| formula | functional | remark | result |
|---|---|---|---|
| the reaction CCH2CHC* → CCHCHC* + H* on Ir(211) | r2SCAN+rVV10//rev-vdW-DF2 | not checked against measurements | ΔE_rxn (species adsorbed separately) -0.36 eV |
| the reaction cyclo[C(CH2CH3)(SiCl3)CHCHCHCH]* → cyclo[C(CH2CH3)(SiCl2)CHCHCHCH]* + Cl* on Ni/Si-terminated NiSi(111) | rev-vdW-DF2 | this method missed its lab check | activation barrier relative to the adsorbed reactant 1.28 eV; transition-state energy relative to the gas-phase reactant -0.50 eV |